hybrid DFT (HSE06) predicts that rhombohedral ordered In0.5Al0.5As0.5Sb0.5 [R3m] has a calculated largest spacing between adjacent energy levels near the Fermi level of 0.728 eV and a calculated gap between the highest occupied and lowest unoccupied levels of 0.728 eV.